Computed values

r²SCAN + Boltzmann transport with a constant mean free path gives TaPt2 (Cmcm) (r2SCAN structure, axes c < b < a) (remark: this method missed its lab check) an apparent Hall density at T = 295 K based on the magnitude of the average RH of 4.95 ×10²² cm⁻³ and a μH(295 K) per nm of mean free path of 0.798 cm²/(V s).

r2SCAN gives copper (Cu) (No. 225) (under uniaxial compression along [111], all other stress components relaxed) a (V − V0)/V0 at 12% strain in compression of -2.1 %.